BaSrCa<sub>2</sub>Sn<sub>2</sub> [Pmn2<sub>1</sub>, orthorhombic] by HSE => calculated energy gap 0.6 eV
Pt<sub>3</sub>Sb [P6<sub>3</sub>/mmc, hexagonal] by HSE => calculated energy gap 0.0 eV
MgTi<sub>5</sub> [P-6m2, hexagonal], P = 5 GPa by HSE03 => calculated energy gap 0.0 eV
Ti4CuZn [P4/mmm] by LAK => calculated energy gap 0.0 eV
CaSc<sub>2</sub>Ir<sub>3</sub> [P4/mmm, tetragonal] by SOGGA => calculated energy gap 0.0 eV
NaLiZn2I6 [Cm] by HSE => calculated energy gap 3.6 eV
YRu2Zn2C [P4/mmm] by HSE => calculated energy gap 0.0 eV
wurtzite zinc(II) oxide [P6<sub>3</sub>mc, hexagonal], (11-20) plane strained biaxially by +0.8% by r²SCAN => calculated energy gap 1.2 eV [experiment: unstrained ZnO (P63mc): band gap 3.3 eV (298 K)]